compound, system, method, remark, shortest Pd–Pd bond length [Å], Pd-Pd bond length (max) [Å], Pd(surface)-I(adsorbate) bond distance [Å]
bare Pd(111), "surface Pd atom (bonded to 9 Pd, and to I of the adsorbate; level with the adsorbate-free surface's top heavy atom; one of 6 alike) beside reacted SiH2I2 (split into SiH (on Pd), H (on Pd) and 2 × I (on Pd)), coverage 0.95 per nm²", r²SCAN+rVV10, other products may be lower, 2.71, 2.88, 2.68